First-principles data

vitreous GeO2, reaction Ge-O + CH3OH → Ge-OCH3 + H-O of one molecule with one Ge-O bond, a single typical 1.74 Å bond between the attacked Ge (bound to 4 O) and the leaving O (bound to 2 Ge, bond angle 126°) by transition-state theory on r2SCAN+rVV10 (remark: not checked against measurements; a learned potential made the glass; other bonds change too; may be several orders of magnitude too high; the highest of 2 saddles; no tunnelling or back reaction) => log10 of the rate per bond in s⁻¹ (in equilibrium with the gas at 1 bar, 25 °C) -9.6